formula	space group	system	theory	remark	result
ordered Hf₀.₅Zr₀.₅O₂	Pc	complex formed by magnesium incorporated on the hafnium sublattice and an interstitial hydrogen atom, M_tot = 1 μ_B at q = 0, M_tot = 0 μ_B at q = -1, metastable state at q = -1	HSE06	one charge is never the lowest (negative U); such barriers missed their lab check, and real ones can be far lower	classical electron trapping barrier from configuration-coordinate potential energy curves, defect charge 0 before capture 2.02 eV
β-Ga2O3	C2/m	As on Ga's site, on the Ga site with 4 O neighbours at a mean 1.84 Å, net spin 0 μB at charge +2 and 1 μB at charge +1	r²SCAN	one charge is never the lowest (negative U); from an extrapolated curve; such barriers missed their lab check, and real ones can be far lower	classical electron trapping barrier from configuration-coordinate potential energy curves, defect charge +2 before capture 0.21 eV; Marcus electron-capture barrier, q = +2 0.22 eV
α-quartz SiO₂	-	interstitial fluorine atom, M_tot = 0 μ_B at q = +1, M_tot = 1 μ_B at q = 0, metastable state at q = 0	r²SCAN	the same atoms are lower as another defect; such barriers missed their lab check, and real ones can be far lower	classical barrier for hole capture at charge state 0 (configuration-coordinate diagram) 0.49 eV
wurtzite ZnO	-	complex formed by indium incorporated on the zinc sublattice and a missing zinc atom, total spin moment of 1 μB in the 0 charge state and 0 μB in the -1 charge state	HSE06	from an extrapolated curve; such barriers missed their lab check, and real ones can be far lower	classical barrier for hole capture at charge state -1 (configuration-coordinate diagram) 0.06 eV
bixbyite In2O3	Ia-3	Sn on In's site next to a vacancy of In, on the In site with 6 O neighbours at a mean 2.18 Å and the In site with 6 O neighbours at a mean 2.19 Å, net spin 2 μB at charge +2 and 1 μB at charge +1	r²SCAN	one charge would lose its carrier to a band; the host also self-traps holes; such barriers missed their lab check, and real ones can be far lower	classical barrier for hole capture at charge state +1 (configuration-coordinate diagram) 0.15 eV
diamond (C)	-	zinc at a substitutional site, total spin moment of 3 μB in the +1 charge state and 2 μB in the 0 charge state	r²SCAN	the spin is unsure; the carrier changes its orbital on the way; from an extrapolated curve; such barriers missed their lab check, and real ones can be far lower	classical barrier for hole capture at charge state 0 (configuration-coordinate diagram) 0.22 eV
α-Al₂O₃	R-3c	technetium incorporated on the aluminum sublattice, total spin moment of 2 μB in the +2 charge state and 3 μB in the +1 charge state	DD-r2SCAN	such barriers missed their lab check, and real ones can be far lower	classical barrier for hole capture at charge state +1 (configuration-coordinate diagram) 0.07 eV; hole capture barrier from Marcus theory (initial charge state +1) 0.04 eV
4H-SiC	P63mc	Mg on Si's site next to a vacancy of Si, on the quasi-cubic site of Si and the quasi-cubic site of Si, net spin 1 μB at charge +1 and 0 μB at charge 0	HSE06	the spin is unsure; may be a broken-symmetry spin state; the same atoms are lower as another defect; such barriers missed their lab check, and real ones can be far lower	classical barrier for hole capture at charge state 0 (configuration-coordinate diagram) 0.00 eV; hole capture barrier from Marcus theory (initial charge state 0) 0.00 eV
wurtzite GaN	P6₃mc	complex formed by phosphorus incorporated on the nitrogen sublattice and a missing nitrogen atom, total spin moment of 1 μB in the 0 charge state and 0 μB in the -1 charge state	r²SCAN	such barriers missed their lab check, and real ones can be far lower	classical electron trapping barrier from configuration-coordinate potential energy curves, defect charge 0 before capture 0.12 eV; Marcus electron-capture barrier, q = 0 0.12 eV; classical barrier for hole capture at charge state -1 (configuration-coordinate diagram) 1.48 eV; hole capture barrier from Marcus theory (initial charge state -1) 1.06 eV
baddeleyite-type HfO₂	-	complex formed by an interstitial hydrogen atom and an oxygen self-interstitial, M_tot = 1 μ_B at q = -2, M_tot = 0 μ_B at q = -3, metastable state at q = -2	r²SCAN	one charge is never the lowest (negative U); the pair isn't bound at some charges; the host also self-traps holes; such barriers missed their lab check, and real ones can be far lower	classical barrier for hole capture at charge state -3 (configuration-coordinate diagram) 0.26 eV; hole capture barrier from Marcus theory (initial charge state -3) 0.04 eV
monoclinic ZrO₂	-	arsenic incorporated on the oxygen sublattice, 3-fold Zr-coordinated O site, mean distance 2.09 Å, total magnetic moment 1 μB for q = +6 and 0 μB for q = +5, metastable configuration for q = +5	HSE06	it has rearranged away from the named sites; one charge is never the lowest (negative U); an unsure charge correction; the host also self-traps holes; such barriers missed their lab check, and real ones can be far lower	classical barrier for hole capture at charge state +5 (configuration-coordinate diagram) 0.01 eV; hole capture barrier from Marcus theory (initial charge state +5) 0.02 eV
diamond cubic Si	-	complex formed by gold at a substitutional site and an interstitial sodium atom, total spin moment of 1 μB in the +1 charge state and 0 μB in the 0 charge state	HSE06	the spin is unsure; from an extrapolated curve; such barriers missed their lab check, and real ones can be far lower	classical barrier for hole capture at charge state 0 (configuration-coordinate diagram) 0.05 eV